Formula, Case, Theory, Remark, Dissociation energy at 0 K [eV]
gas-phase dissociation SnHMe⁻ → SnH + CH3⁻, -, ωB97M-V//ωB97X-D3(BJ), not checked against measurements, 3.16
gas-phase dissociation n-C3F7OCF=CF2⁺ → n-C3F7⁺ + CF2CFO, parent molecule: perfluoro(propyl vinyl ether), ωB97M-V//ωB97X-D3(BJ), not checked against measurements, 1.83
the gas-phase dissociation SnCl(NH2)2⁻ → SnCl(NH2)⁻ + NH2, -, ωB97M-V//ωB97X-D3(BJ), not checked against measurements, 3.11
gas-phase dissociation Te(tBu)⁻ → Te + tBu⁻, -, ωB97M-V//ωB97X-D3(BJ), not checked against measurements, 3.89
gas-phase dissociation SiCl(NMe2)⁻ → SiCl + NMe2⁻, -, ωB97M-V//ωB97X-D3(BJ), not checked against measurements, 3.75
loss of F⁻ from gaseous AlF(NH2)⁻ to give Al(NH2), -, ωB97M-V//ωB97X-D3(BJ), not checked against measurements, 2.93
gas-phase dissociation MoO(OEt)⁺ → Mo(OEt)⁺ + O, -, ωB97M-V//ωB97X-D3(BJ), not checked against measurements, 6.12
the gas-phase dissociation CoF(CO)⁺ → Co(CO)⁺ + F, -, ωB97M-V//ωB97X-D3(BJ), "not checked against measurements; unsure, as CCSD(T) disagrees", 3.46
gas-phase dissociation GaBr3(PMe3)⁺ → GaBr2(PMe3)⁺ + Br, -, ωB97M-V//ωB97X-D3(BJ), not checked against measurements, 0.75
gas-phase dissociation MoO2Cl2(OMe2)⁺ (in loosely held pieces) → MoO2Cl(OMe2)⁺ + Cl, -, ωB97M-V//ωB97X-D3(BJ), not checked against measurements, 0.91
gas-phase dissociation ZrCp⁺ → Zr⁺ + Cp, -, ωB97M-V//ωB97X-D3(BJ), not checked against measurements; an atom's spin-orbit lowering may be too small, 5.20
gas-phase dissociation Hdmae⁺ → (CH3)2NCH2CH2⁺ (rearranged) + OH, parent molecule: 2-dimethylaminoethanol, ωB97M-V//ωB97X-D3(BJ), not checked against measurements, 1.13
unimolecular decomposition CuH⁻ → Cu⁻ + H in vacuum, -, ωB97M-V//ωB97X-D3(BJ), not checked against measurements, 2.00
loss of I⁻ from gaseous ZrClI⁻ to give ZrCl, -, ωB97M-V//ωB97X-D3(BJ), not checked against measurements; a ground state's spin is unsure, 2.54
gas-phase dissociation AlH2(OSiMe3)⁻ → AlH2 + OSiMe3⁻, -, ωB97M-V//ωB97X-D3(BJ), not checked against measurements, 3.04
gas-phase dissociation In(OEt)⁺ → In + OEt⁺ (rearranged), -, ωB97M-V//ωB97X-D3(BJ), not checked against measurements, 1.42
gas-phase dissociation Sb(NMe2)2⁺ → Sb(NMe2)⁺ + NMe2, -, ωB97M-V//ωB97X-D3(BJ), not checked against measurements, 2.85
gas-phase fragmentation of the PtOF⁻ anion to PtF⁻ and atomic oxygen, -, ωB97M-V//ωB97X-D3(BJ), not checked against measurements, 5.52
reaction MoF3Cl3⁺(g) → MoF3Cl2(g) + Cl⁺(g), -, ωB97M-V//ωB97X-D3(BJ), not checked against measurements, 3.67
gas-phase fragmentation of the SnHCl2⁻ anion to SnHCl⁻ and atomic chlorine, -, ωB97M-V//ωB97X-D3(BJ), not checked against measurements, 4.30
"OH neutral loss (ZnH(OH)⁻ → ZnH⁻, gas phase)", -, ωB97M-V//ωB97X-D3(BJ), not checked against measurements; the ion is at best metastable, 3.32
gas-phase decomposition of the PdO(OH)⁻ anion to OH⁻ and neutral PdO, -, ωB97M-V//ωB97X-D3(BJ), not checked against measurements, 3.53
gas-phase dissociation MoEtCl3⁺ (rearranged) → MoCl3⁺ + C2H5, -, ωB97M-V//ωB97X-D3(BJ), not checked against measurements, 3.00
gas-phase dissociation Ti(iPr)Cl3⁺ → Ti(iPr)Cl2 + Cl⁺, -, ωB97M-V//ωB97X-D3(BJ), not checked against measurements, 8.25